When a (001) slab of spodumene (AlLiSi2O6) (d_slab = 4.9 Å) is calculated with hybrid DFT (HSE06), the average nearest-neighbor distance is 1.654 Å, the separation of the film's two opposite outermost atomic planes is 5.075 Å and the smallest interatomic separation is 1.564 Å.